Computed values

PbHg3SeTe3 in R3m / PBEsol / atomic volume: 36 A^3/atom